Calculated properties

Within r²SCAN, an O atom (bonded to 2 In and 1 Zn; 2.53 Å from the defect) at an O vacancy holding two H (charge 0; as two H on metals; the missing O was bonded to 2 In, 1 Ga and 1 Zn; nearest metals Zn at 2.0 Å, Ga at 2.4 Å, In at 2.5 Å, In at 2.5 Å and Ga at 3.3 Å) in low-density amorphous InGaZnO₄ (4.75 g/cm³) (remark: not checked against measurements; a learned potential made the glass; with the core hole its sign may differ) is found to have an initial-state ΔBE(O 1s) vs. the O mean in the defect-free film of -0.14 eV and an initial-state contribution to the O 1s binding energy shift, referenced to the same atom with no defect present of -0.11 eV.